ZnLa2Ca [P4/mmm, #123], neutral V_Ca center, 32 atoms/cell by HSE -> density of states within about 0.4 eV of the Fermi level 0.806 states/eV per atom
MoAl5 [R32] by HSE -> density of states within about 0.4 eV of the Fermi level 0.236 states/eV per atom
CrMoBa2O6 [Fm-3m, #225], Al_Mo center, sublattice concentration 1/4 by GAM -> density of states within about 0.4 eV of the Fermi level 0.167 states/eV per atom, spin polarisation near the Fermi level -16.74 %, net spin moment of the cell 11.34 μB, largest spin moment on one atom 2.810 μB
MnW2Ti [F-43m, #216], Fe_Mn center, sublattice concentration 1/8 by BEEF-vdW -> density of states within about 0.4 eV of the Fermi level 0.666 states/eV per atom